Within r2SCAN, Pd<sub>2</sub>Pt<sub>5</sub>Ga (No. 55) is found to have a magnitude of the Ga quadrupole coupling constant of 11.0 MHz and a Ga NQR frequency ν<sub>NQR</sub> (highest line) of 5.83 MHz.
Mg3BiSb (P-1) was studied in r2SCAN+rVV10, where its magnitude of the Sb quadrupole coupling constant equals 46.2 MHz and its Sb NQR frequency ν<sub>NQR</sub> (highest line) equals 13.5 MHz.
CaAg2Zn (Cmcm) was studied in r2SCAN, where its magnitude of the Zn quadrupole coupling constant equals 8.23 MHz and its Zn NQR frequency ν<sub>NQR</sub> (highest line) equals 2.29 MHz.
Y5RuSb2 (Pnma) was studied in r2SCAN+rVV10, where its magnitude of the Sb quadrupole coupling constant equals 53.4 MHz and its Sb NQR frequency ν<sub>NQR</sub> (highest line) equals 14.1 MHz.
Ba<sub>3</sub>YScS<sub>6</sub> (No. 167) was studied in r2SCAN+rVV10, where its magnitude of the S quadrupole coupling constant equals 1.34 MHz and its S NQR frequency ν<sub>NQR</sub> (highest line) equals 0.690 MHz.
Within r2SCAN, Sr<sub>3</sub>ScRhO<sub>6</sub> (No. 167) is found to have a magnitude of the Sc quadrupole coupling constant of 28.5 MHz, a Sc NQR frequency ν<sub>NQR</sub> (highest line) of 6.11 MHz, a zz component of the Rh electric-field-gradient tensor in its principal axis system of 3.02 ×10²¹ V/m², a (V<sub>xx</sub> − V<sub>yy</sub>)/V<sub>zz</sub> at the Rh site of 0.00, a zz component of the O electric-field-gradient tensor in its principal axis system of 7.24 ×10²¹ V/m² and a (V<sub>xx</sub> − V<sub>yy</sub>)/V<sub>zz</sub> at the O site of 0.13.
TiVMoMn (No. 99) was studied in r2SCAN, where its magnitude of the V quadrupole coupling constant equals 0.144 MHz, its V NQR frequency ν<sub>NQR</sub> (highest line) equals 0.031 MHz, its zz component of the Mo electric-field-gradient tensor in its principal axis system equals 4.23 ×10²¹ V/m², its (V<sub>xx</sub> − V<sub>yy</sub>)/V<sub>zz</sub> at the Mo site equals 0.00, its magnitude of the Mo quadrupole coupling constant equals 2.25 MHz and its Mo NQR frequency ν<sub>NQR</sub> (highest line) equals 0.675 MHz.
Within r2SCAN+rVV10, BaPdSb (No. 194) is found to have a magnitude of the Pd quadrupole coupling constant of 61.6 MHz, a Pd NQR frequency ν<sub>NQR</sub> (highest line) of 18.5 MHz, a zz component of the Sb electric-field-gradient tensor in its principal axis system of -18.6 ×10²¹ V/m², a (V<sub>xx</sub> − V<sub>yy</sub>)/V<sub>zz</sub> at the Sb site of 0.00, a magnitude of the Sb quadrupole coupling constant of 244 MHz and a Sb NQR frequency ν<sub>NQR</sub> (highest line) of 73.3 MHz.
Zr<sub>2</sub>InN (No. 166) was studied in r2SCAN, where its magnitude of the In quadrupole coupling constant equals 497 MHz, its In NQR frequency ν<sub>NQR</sub> (highest line) equals 82.8 MHz, its zz component of the N electric-field-gradient tensor in its principal axis system equals -0.05 ×10²¹ V/m², its (V<sub>xx</sub> − V<sub>yy</sub>)/V<sub>zz</sub> at the N site equals 0.00, its magnitude of the N quadrupole coupling constant equals 0.023 MHz and its N NQR frequency ν<sub>NQR</sub> (highest line) equals 0.017 MHz.
Zr<sub>4</sub>CoSn (No. 124) was studied in r2SCAN, where its magnitude of the Co quadrupole coupling constant equals 7.66 MHz, its Co NQR frequency ν<sub>NQR</sub> (highest line) equals 1.64 MHz, its zz component of the Sn electric-field-gradient tensor in its principal axis system equals 17.9 ×10²¹ V/m² and its (V<sub>xx</sub> − V<sub>yy</sub>)/V<sub>zz</sub> at the Sn site equals 0.00.
SrAg2GaAl (P4/nmm) was studied in r2SCAN, where its magnitude of the Ga quadrupole coupling constant equals 18.5 MHz, its Ga NQR frequency ν<sub>NQR</sub> (highest line) equals 9.27 MHz and its zz component of the Al electric-field-gradient tensor in its principal axis system equals 0.03 ×10²¹ V/m².
Within r2SCAN+U, NiHfTeO<sub>6</sub> (No. 163) is found to have a magnitude of the Hf quadrupole coupling constant of 2062 MHz, a Hf NQR frequency ν<sub>NQR</sub> (highest line) of 442 MHz, a zz component of the Te electric-field-gradient tensor in its principal axis system of 2.49 ×10²¹ V/m², a (V<sub>xx</sub> − V<sub>yy</sub>)/V<sub>zz</sub> at the Te site of 0.00, a zz component of the O electric-field-gradient tensor in its principal axis system of 11.0 ×10²¹ V/m² and a (V<sub>xx</sub> − V<sub>yy</sub>)/V<sub>zz</sub> at the O site of 0.54.
TlAgCu<sub>2</sub>F<sub>8</sub> (No. 97) was studied in r2SCAN+U, where its magnitude of the Cu quadrupole coupling constant equals 88.6 MHz, its Cu NQR frequency ν<sub>NQR</sub> (highest line) equals 44.3 MHz, its zz component of the F electric-field-gradient tensor in its principal axis system equals 9.80 ×10²¹ V/m² and its (V<sub>xx</sub> − V<sub>yy</sub>)/V<sub>zz</sub> at the F site equals 0.71.
K<sub>3</sub>Na<sub>3</sub>NiF<sub>8</sub> (No. 166) was studied in r2SCAN+U, where its magnitude of the Na quadrupole coupling constant equals 2.48 MHz, its Na NQR frequency ν<sub>NQR</sub> (highest line) equals 1.25 MHz, its zz component of the Ni electric-field-gradient tensor in its principal axis system equals 0.082 ×10²¹ V/m², its (V<sub>xx</sub> − V<sub>yy</sub>)/V<sub>zz</sub> at the Ni site equals 0.00, its magnitude of the Ni quadrupole coupling constant equals 0.322 MHz and its Ni NQR frequency ν<sub>NQR</sub> (highest line) equals 0.161 MHz.
Within r2SCAN, BaIrCu<sub>2</sub> (No. 166) is found to have a magnitude of the Cu quadrupole coupling constant of 25.9 MHz and a Cu NQR frequency ν<sub>NQR</sub> (highest line) of 13.0 MHz.
Within r2SCAN, Nb<sub>5</sub>AlSb<sub>2</sub> (No. 140) is found to have a magnitude of the Sb quadrupole coupling constant of 193 MHz and a Sb NQR frequency ν<sub>NQR</sub> (highest line) of 56.3 MHz.